At the r2SCAN+D4 level, trigonal BrHfIMgTe$_{2}$ [P3m1] shows a bulk modulus B$_{0}$ of 20 GPa.